First-principles data

[the study of doping limits (r²SCAN+rVV10, against HSE06's band edges)] CdInBr3 in Pnma: n-type pinning energy below the CBM = 1.06 eV
[hybrid DFT (HSE06)] Mg3BiSb in P3m1: formation energy = -0.40 eV per atom
[hybrid DFT (HSE06)] Na2Te2O5 (sodium ditellurite) in #15: calculated band-gap energy = 4.24 eV
[r²SCANh] Ag16GeSi7S24 in #1: magnetization M = 0.00 μB/atom
[r²SCAN+rVV10] Rb6OBr4 in #167, (01-12) surface plane: surface formation energy = 0.30 J/m2
[DFT (r2SCAN)] CaS3 in P-421m: modulus of rigidity = 21 GPa, modulus of elasticity = 53 GPa
[PET-OMat] Ba3InCrO6 in R-3c, temperature: 1600: thermal expansion anisotropy (α_max − α_min along the cell axes) from 300 K to 1600 K in MD with a universal potential = 4.1 ppm/K
[DFT (r2SCAN)] hexagonal close-packed technetium, (0001) surface plane: workfunction = 4.67 eV; vs experimental value: Tc (P63/mmc): work function 4.88 eV (polycrystal)
[DFT (r2SCAN)] La5Si3 in #193: calculated band-gap energy = 0.00 eV; vs experimental value: La5Si3 (I4/mcm): band gap 0 eV (a metal, no gap)
[DFT (r2SCAN)] CuGe12Si16Sb3 in P1: magnetization M = 0.00 μB/atom
[DFT (r2SCAN)] KBiP2S6 in #4, (10-1) surface plane: surface formation energy = 0.15 J/m2
[DFT (r2SCAN)] V2Ru3Si in P-3m1: average volume per atom = 13.0 Å³ per atom